Calculations on SrTiNi2Bi2 in R3m with r²SCAN+rVV10 (remark: doubtful: it includes the strain energy of another functional's geometry) yield an energy of formation of -0.41 eV per atom. Calculations on Sc4InN5 in I4/mmm with DFT (PBEsol) yield an energy of formation of -1.62 eV per atom. Calculations on ScB4N5 in R3m with DFT-LDA (remark: doubtful: it includes the strain energy of another functional's geometry) yield an energy of formation of -1.25 eV per atom. With DFT-LDA, we obtain for PtPdGe in I-4m2 (remark: doubtful: it includes the strain energy of another functional's geometry) an energy of formation of -0.44 eV per atom. With DFT-LDA, we obtain for Co2RuSi6 in Immm an energy of formation of -0.49 eV per atom. With revPBE, we obtain for NiAs-type CuSn in P63/mmc (remark: doubtful: it includes the strain energy of another functional's geometry) an energy of formation of 0.02 eV per atom. Calculations on Pb3Si4Ge7 in Cm with DFT (PBEsol) yield an energy of formation of 0.18 eV per atom. With DFT-LDA, we obtain for Sb8Te9 in R-3m (remark: doubtful: it includes the strain energy of another functional's geometry) an energy of formation of -0.11 eV per atom. Calculations on Mg2ScTaO6 in P4/mmm with DFT (PBEsol) yield an energy of formation of -2.56 eV per atom. With SevenNet-l3i5 (machine-learned potential), we obtain for Y3ScO6 in R3 an energy of formation of -3.50 eV per atom. With DFT-LDA, we obtain for Pb2HfZrO6 in P4/mmm an energy of formation of -2.96 eV per atom. Calculations on SbBP2 in P3m1 with DFT (PBE) yield an energy of formation of 0.22 eV per atom. With MACE-MPA-0+D3(BJ) (machine-learned potential), we obtain for SnSSe in Cc an energy of formation of -0.38 eV per atom. Calculations on W3ReS4Te4 in Pm with DFT-LDA (remark: doubtful: it includes the strain energy of another functional's geometry) yield an energy of formation of -0.37 eV per atom. With r2SCAN meta-GGA, we obtain for TiHf2C2N in P3m1 an energy of formation of -1.43 eV per atom. Calculations on VSi5C5Sn in Cm with DFT (PBEsol) yield an energy of formation of 0.19 eV per atom. Calculations on CsCl-type CsBr in Pm-3m with r2SCAN meta-GGA yield an energy of formation of -2.12 eV per atom. When it is measured, the formation enthalpy is -97.7 kcal/mol (298 K). Calculations on Sn2CSiO8 in C2 with MACE-MPA-0+D3(BJ) (machine-learned potential) (remark: doubtful: it relaxed to a cell whose proportions differ from the given one's by over 8%) yield an energy of formation of -1.79 eV per atom. With DFT (PBE), we obtain for Sr2BiTaO6 in Pmm2 (remark: doubtful: it includes the strain energy of another functional's geometry) an energy of formation of -2.44 eV per atom. Calculations on HfNi3Si3Ge in Pm with DFT (PBE) yield an energy of formation of -0.41 eV per atom. With r2SCAN meta-GGA, we obtain for Sn2ZrMo2S10 in P-3m1 (remark: doubtful: it includes the strain energy of another functional's geometry) an energy of formation of -0.75 eV per atom. With MACE-MPA-0 (machine-learned potential), we obtain for Hf4AlN3 in P6_3/mmc an energy of formation of -1.44 eV per atom. With MACE-MPA-0+D3(BJ) (machine-learned potential), we obtain for Zn2SbI in P3m1 an energy of formation of -0.17 eV per atom. With SCAN, we obtain for Sr2TiZrO6 in P4/mmm (remark: doubtful: it includes the strain energy of another functional's geometry) an energy of formation of -3.56 eV per atom. Calculations on Au5Pd in R32 with DFT (PBEsol) (remark: doubtful: it includes the strain energy of another functional's geometry) yield an energy of formation of -0.04 eV per atom. Calculations on fluorite-type CoSi2 in Fm-3m with WC (remark: doubtful: it includes the strain energy of another functional's geometry) yield an energy of formation of -0.54 eV per atom. Experiment gives it a formation enthalpy of -24.6 kcal/mol (298 K). Calculations on AuIn in P4/mmm with DFT-LDA (remark: doubtful: it includes the strain energy of another functional's geometry) yield an energy of formation of -0.10 eV per atom. Experimentally, AuIn (phase not stated) has a formation enthalpy of -10.8 kcal/mol (298.15 K). With r2SCAN meta-GGA, we obtain for FeCo3Pd2 in P3m1 (remark: doubtful: it includes the strain energy of another functional's geometry) an energy of formation of 0.07 eV per atom. With PET-OMat-S (machine-learned potential), we obtain for SrAg4PSb in R3m an energy of formation of -0.28 eV per atom. With PET-OMat-S (machine-learned potential), we obtain for VW in Cmmm an energy of formation of -0.07 eV per atom. With PET-OMat-S (machine-learned potential), we obtain for GaInAsSb in C2/m an energy of formation of 0.05 eV per atom. With SevenNet-l3i5 (machine-learned potential), we obtain for CuCo7 in P4/mmm an energy of formation of 0.05 eV per atom.